We ran r2SCAN meta-GGA on Zr$_{5}$Cr$_{2}$H$_{13}$ (I$\bar{4}$m2, #119) and found that its calculated density is 5.35 g cm⁻³, its cohesive energy per atom is 3.75 eV atom⁻¹ and its total DOS at the Fermi energy is 0.132 per eV per atom. We ran r2SCAN meta-GGA on Ni2MnGa (I4/mmm) and found that its calculated density is 8.38 g cm⁻³, its energy relative to the most stable decomposition products is -39 meV atom⁻¹, its cohesive energy per atom is 4.23 eV atom⁻¹ and its total DOS at the Fermi energy is 0.35 per eV per atom. When Ni2MnGa (L2_1, Fm-3m) is measured, the density is 8.22 g/cm³ (single crystal, X-ray density from cell with a = 5.805 A, X-ray diffraction). When Cs$_{2}$CoF$_{6}$ (Fm$\bar{3}$m, #225) is calculated with r²SCAN+U, the calculated density is 4.13 g cm⁻³ and the energy relative to the most stable decomposition products is -81 meV atom⁻¹. We ran DFT (PBE) on CsCuHfSe$_{3}$ (Cmcm, #63) and found that its calculated density is 6.21 g cm⁻³, its energy relative to the most stable decomposition products is -54 meV atom⁻¹ and its cohesive energy per atom is 4.21 eV atom⁻¹. When Li$_{3}$Zn$_{2}$H$_{5}$(BH$_{4}$)$_{2}$ (C2, #5) is calculated with DFT (PBE), the calculated density is 1.49 g cm⁻³, the energy relative to the most stable decomposition products is 78 meV atom⁻¹ and the cohesive energy per atom is 2.62 eV atom⁻¹. We ran r²SCAN+U on Cs$_{2}$CaFeZr$_{2}$F$_{14}$ (Amm2, #38) and found that its calculated density is 4.15 g cm⁻³ and its energy relative to the most stable decomposition products is 15 meV atom⁻¹. We ran r²SCAN+rVV10 on Cs$_{4}$KBr$_{5}$ (R$\bar{3}$m, #166) and found that its calculated density is 3.63 g cm⁻³, its energy relative to the most stable decomposition products is 40 meV atom⁻¹ and its cohesive energy per atom is 3.15 eV atom⁻¹. We ran r2SCAN meta-GGA on Rh3Se4 (C2/m) and found that its calculated density is 7.96 g cm⁻³, its energy relative to the most stable decomposition products is 38 meV atom⁻¹, its cohesive energy per atom is 4.23 eV atom⁻¹ and its total DOS at the Fermi energy is 0.36 per eV per atom. When Tb$_{2}$Rh$_{3}$Si (R$\bar{3}$m, #166) is calculated with r2SCAN meta-GGA, the calculated density is 10.53 g cm⁻³ and the total DOS at the Fermi energy is 0.478 per eV per atom. We ran r²SCAN+D4 on LuBiO$_{2}$Te (Cmcm, #63) and found that its calculated density is 9.48 g cm⁻³ and its energy relative to the most stable decomposition products is 204 meV atom⁻¹. We ran r²SCAN+rVV10 on Ba$_{3}$BeZr$_{6}$Cl$_{18}$ (R$\bar{3}$c, #167) and found that its calculated density is 3.77 g cm⁻³, its energy relative to the most stable decomposition products is -4 meV atom⁻¹ and its cohesive energy per atom is 4.80 eV atom⁻¹. When NiMnP2O7 (C2) is calculated with r²SCAN+U, the calculated density is 3.97 g cm⁻³ and the energy relative to the most stable decomposition products is -5 meV atom⁻¹. When hexagonal ZrRuP is calculated with r2SCAN meta-GGA, the calculated density is 8.12 g cm⁻³, the energy relative to the most stable decomposition products is 17 meV atom⁻¹, the cohesive energy per atom is 6.33 eV atom⁻¹ and the total DOS at the Fermi energy is 0.76 per eV per atom. When Li4V3O8 (P1) is calculated with r²SCAN+U, the calculated density is 3.77 g cm⁻³ and the energy relative to the most stable decomposition products is 73 meV atom⁻¹. We ran r²SCAN+rVV10 on W$_{2}$Be$_{10}$C$_{7}$ (R3m, #160) and found that its calculated density is 6.37 g cm⁻³, its energy relative to the most stable decomposition products is 48 meV atom⁻¹, its cohesive energy per atom is 6.00 eV atom⁻¹ and its total DOS at the Fermi energy is 0.11 per eV per atom. We ran DFT (PBE) on Hf$_{2}$Ni$_{7}$ (C2/m, #12) and found that its calculated density is 11.03 g cm⁻³, its energy relative to the most stable decomposition products is 7 meV atom⁻¹, its cohesive energy per atom is 5.58 eV atom⁻¹ and its total DOS at the Fermi energy is 0.85 per eV per atom. When PbBi$_{2}$TiO$_{6}$ (P2$_{1}$, #4) is calculated with r2SCAN meta-GGA, the calculated density is 7.84 g cm⁻³, the energy relative to the most stable decomposition products is 65 meV atom⁻¹ and the cohesive energy per atom is 4.76 eV atom⁻¹. When BaPbO$_{2}$ (Cc, #9) is calculated with r2SCAN meta-GGA, the calculated density is 7.71 g cm⁻³, the energy relative to the most stable decomposition products is -13 meV atom⁻¹ and the cohesive energy per atom is 4.67 eV atom⁻¹. When Cr(OH)F$_{2}$·H$_{2}$O (Cmc2$_{1}$, #36) is calculated with r²SCAN+U+rVV10, the calculated density is 2.86 g cm⁻³ and the energy relative to the most stable decomposition products is 18 meV atom⁻¹. We ran DFT (PBE) on YCr$_{3}$B$_{4}$S$_{12}$ (R32, #155) and found that its calculated density is 3.04 g cm⁻³, its energy relative to the most stable decomposition products is 168 meV atom⁻¹ and its cohesive energy per atom is 4.50 eV atom⁻¹. When CsTl4F5 (P21/m) is calculated with r2SCAN meta-GGA, the calculated density is 7.13 g cm⁻³, the energy relative to the most stable decomposition products is 30 meV atom⁻¹ and the cohesive energy per atom is 3.39 eV atom⁻¹. When Cs$_{2}$AgMoCl$_{6}$ (Fm$\bar{3}$m, #225) is calculated with r²SCAN+rVV10, the calculated density is 4.15 g cm⁻³, the energy relative to the most stable decomposition products is -11 meV atom⁻¹ and the cohesive energy per atom is 3.52 eV atom⁻¹. We ran r²SCAN+rVV10 on TeO3 (R-3c) and found that its calculated density is 6.42 g cm⁻³, its energy relative to the most stable decomposition products is -75 meV atom⁻¹ and its cohesive energy per atom is 3.78 eV atom⁻¹. As measured, it has a density of 5.07 g/cm³. When LiNdS2 (C2/m) is calculated with r2SCAN meta-GGA, the calculated density is 3.97 g cm⁻³ and the energy relative to the most stable decomposition products is 52 meV atom⁻¹.